Calculated properties

CoNiRu4Ta2 (P4/mmm) (-3% uniaxial deformation along [001]) was studied in PBEsol, where its computed band gap equals 0.00 eV.
Within MACE-MPA-0 (machine-learned potential), Mg2N4PV (Fmm2) is found to have a volume of 11.5 Å³ per atom.
Co4RhRu (C2/m) was studied in AM05, where its computed band gap equals 0.00 eV.
Within MACE-MPA-0 (machine-learned potential), BaHfO6Pb2 (P4mm) (remark: without LO-TO splitting) is found to have a highest zone-center phonon of 681 cm⁻¹.
VSn2PtS8 (P2/m) was studied in r2SCAN+rVV10, where its density of states within about 0.4 eV of the Fermi level equals 0.277 states/eV per atom, its spin polarisation near the Fermi level equals 55.35 % and its largest spin moment on one atom equals 1.300 μB.
Cs2KInH4 (Cm) was studied in HSE06, where its computed band gap equals 1.72 eV.
WPtCu (I4mm) was studied in OFR2, where its volume equals 14.0 Å³ per atom.
6H-zinc sulfide (uniaxial strain ∥ [11-20]: +3%, transverse dimensions constant) was studied in HSE06, where its mean distance to the nearest neighbour equals 2.362 Å, its shortest distance from S to its first shell of neighbours equals 2.361 Å and its longest distance from S to its first shell of neighbours equals 2.377 Å.
AlAs2Ga (C2/m) was studied in PBEsol+D3, where its computed band gap equals 0.22 eV.
Within PBEsol+D3(BJ), LaInSe2 (Pm) (remark: doubtful: it includes the strain energy of another functional's geometry) is found to have a formation energy of -1.40 eV per atom.
Within HSE06, AgO8P2Rh (C2/m) (+3% biaxial strain in (001), no Poisson relaxation) is found to have a magnetic moment of 0.00 μB per atom.
Within PBEsol, Bi3LiO8 (C2/m) is found to have a computed band gap of 0.00 eV.
Within PBE0, Ga7InS3Se5 (P3m1) is found to have a computed smallest direct gap of 2.567 eV.
Within LDA, SrMg2Ti2O7 (Cm) (Cm order with 50% unlike pairs) (remark: doubtful: it includes the strain energy of another functional's geometry) is found to have a formation energy of -3.43 eV per atom.
CaHPZn (R-3m) was studied in HSE12, where its electron effective mass equals 0.40 electron masses.
Within HSE06, Hf3NNb (Pm-3m) is found to have a density of states within about 0.2 eV of the Fermi level of 0.396 states/eV per atom.